DFT results

DFT-r2SCAN gives Mn₂GaN [P6₃/mmc] an orbital-resolved DOS at EF for Mn 3d (eV⁻¹ per Mn atom) of 0.53, an orbital-resolved DOS at EF for Ga 4s (eV⁻¹ per Ga atom) of 0.095, an orbital-resolved DOS at EF for Ga 4p (eV⁻¹ per Ga atom) of 0.26 and an orbital-resolved DOS at EF for N 2p (eV⁻¹ per N atom) of 0.18.
DFT-r2SCAN predicts that Sr4N2S [Cmcm] has a S quadrupolar coupling constant CQ (absolute value) of 4.47 MHz and a highest nuclear quadrupole resonance frequency of sulfur of 2.40 MHz.
DFT-r2SCAN gives EuSnF₇ [P2₁/c] a magnetic moment per atom of 0.67 Bohr magnetons per atom.
r2SCAN+rVV10 predicts that La₂PdTe₃ [Pnma] has a theoretical min. direct gap of 0.46 eV and a theoretical Eg^SOC of 0.39 eV.